First-principles data

## α-cristobalite SiO$_{2}$(101) surface with 4.9 single silanol groups per nm², band of the C-H stretch of CH bonded to two C and O (one mode per cell) at the reacting site after the step O-HfCl3* + iPrOH → O-HfCl2(OiPr)* + HCl (earlier: HfCl4 binds at O-H and loses Cl as HCl), 1.6 nm² surface cell
DFT-PBEsol results
remark: such values missed their lab check in r2SCAN+rVV10; another conformer than in r2SCAN+rVV10; the product may have lower forms
harm. freq.: 2915 cm⁻¹

## β-phase Si$_{3}$N$_{4}$ (0001) surface with areal densities of 6.0 NH$_{2}$/nm² and 6.0 NH/nm², band of the antisymmetric Si-N stretch of N bonded to two C and Si (mixed with the symmetric N-C stretch of CH3 bonded to N; one mode per cell) at the reacting site after the step N-H* + SiMe2(NMe2)2 → N-SiMe(NMe2)2* + CH4, 1.5 nm² surface cell
DFT-PBEsol results
remark: such values missed their lab check in r2SCAN+rVV10; the product may have lower forms
harm. freq.: 651 cm⁻¹

## amorphous InGaZnO$_{4}$ surface with 6.9 OH groups per nm², band of the bend of OH bonded to Ga and In (mixed with the bend of OH bonded to two Zn; the 3rd highest in wavenumber of 3 such; one mode per cell) at the reacting site before the step O-H* + O-AlMe2* → (O)2AlMe* + CH4 (earlier: AlMe3 monomer binds at O-H and loses Me as CH4), 1.2 nm² surface cell
DFT-PBEsol results
remark: such values missed their lab check in r2SCAN+rVV10; one small patch, and a learned potential made the glass
harm. freq.: 738 cm⁻¹

## hydroxylated m-HfO$_{2}$(001) with 7.6 bridging OH/nm², band of the bend of OH bonded to two Hf and Mo (mixed with the bend of OH bonded to two Hf; the higher in wavenumber of 2 such; one mode per cell) at the reacting site after the step O-H* + MoO2Cl2 → O-MoO2Cl* + HCl, 1.1 nm² surface cell
rev-vdW-DF2 results
remark: such values missed their lab check in r2SCAN+rVV10; the product may have lower forms
harm. freq.: 778 cm⁻¹

## clean Ru(0001) surface, band of the W-C stretch of C bonded to O, two Ru and W (mixed with the W-C stretch of C bonded to O and W; one mode per cell) at the reacting site after the step W(CO)5* → W(CO)4* + CO* (earlier: W(CO)6 dissociates at its bond to CO), 1.0 nm² surface cell
r2SCAN+rVV10 results
remark: such values missed their lab check in r2SCAN+rVV10; the product may have lower forms
harm. freq.: 449 cm⁻¹

## diamond-cubic Ge in Fd-3m, Ga on Ge's site next to interstitial Li, at the measured lattice, charge 0, C3v symmetry, local vibrational mode: the 2nd highest of 2, 2-fold degenerate
DFT-HSE06 results
harmonic frequency calculated in the 64-atom host supercell with one k-point: 343 cm⁻¹

## clean Ir(111) surface, band of the antisymmetric Mo-Cl stretch of Cl bonded to Ir and Mo (one mode per cell) at the reacting site after the step MoOCl4 → MoOCl3* + Cl*, 1.0 nm² surface cell
DFT-PBEsol results
remark: such values missed their lab check in r2SCAN+rVV10; the product may have lower forms
harm. freq.: 315 cm⁻¹

## zinc blende indium phosphide in F-43m, cubic, P$_{\mathrm{In}}$–P$_{\mathrm{In}}$ center, charge 0, C1 symmetry, local vibrational mode: the highest of 15 found about its light atoms
DFT-r2SCAN results
remark: further local modes may be missing
harm. freq.: 436 cm⁻¹
harmonic frequency calculated in the 64-atom host supercell with one k-point: 434 cm⁻¹

## otherwise H-covered Si(111), band of the symmetric Ge-H stretch of GeH3 bonded to Si (2 modes per cell) at the reacting site after the step Ge2H6(g) → GeH3* + GeH3* (at two neighbouring top atoms (bare Si and bare Si)), 1.2 nm² cell
r2SCAN+rVV10 results
remark: the product may have lower forms
intensity-weighted centroid of the harmonic frequencies: 2124 cm⁻¹
anharmonic wavenumber ν̃_anh (Morse approximation): 2047 cm⁻¹
ω$_{harm}$ (D in place of H): 1505 cm⁻¹